DFT results

Na3NbSe4 (I-43m) by DFT (PBEsol) (remark: doubtful) -> mean electronic relative permittivity 6.833, long-wavelength refractive index (mean over directions) 2.614